1. (10-10) AlB6Hf2 surface [P6/mmm, No. 191], 13.9 Å thick film: DFT-r2SCAN mean nearest-neighbour distance 1.974 Å, slab thickness between the outermost nuclei 12.45 Å, minimum interatomic distance 1.672 Å
2. CoPt2Cu [P4/mmm], (110) surface, 7.6 Å film: DFT-r2SCAN mean nearest-neighbour distance 2.605 Å, slab thickness between the outermost nuclei 5.783 Å, minimum interatomic distance 2.589 Å
3. Co2Cu5 [R-3m], (11-20) surface, 6.2 Å film: DFT-r2SCAN mean nearest-neighbour distance 2.416 Å, slab thickness between the outermost nuclei 4.913 Å, minimum interatomic distance 2.321 Å
4. GaInS2 [P63mc, No. 186], ultrathin sheet, 3L: r2SCAN+D3(BJ) mean nearest-neighbour distance 2.428 Å, thickness t measured between outermost atomic centres 20.92 Å, mean layer spacing 8.013 Å
5. (010) C2CoPu surface [Amm2, No. 38], 9.0 Å thick film: DFT-PBEsol (remark: doubtful) mean nearest-neighbour distance 1.797 Å, slab thickness between the outermost nuclei 7.910 Å, minimum interatomic distance 1.355 Å
6. (110) NbO4Sc surface [C2/c, No. 15], 9.0 Å thick film: DFT-HSE06 mean nearest-neighbour distance 1.914 Å, slab thickness between the outermost nuclei 8.283 Å, minimum interatomic distance 1.818 Å
7. Hf4TiZn5 [P4/mmm], (110) surface, 6.8 Å film: DFT-r2SCAN mean nearest-neighbour distance 2.780 Å, slab thickness between the outermost nuclei 4.676 Å, minimum interatomic distance 2.626 Å
8. (010) CoS4Ti2 surface [C2/m, No. 12], 5.0 Å thick film: DFT-PBEsol mean nearest-neighbour distance 2.254 Å, slab thickness between the outermost nuclei 4.013 Å, minimum interatomic distance 2.173 Å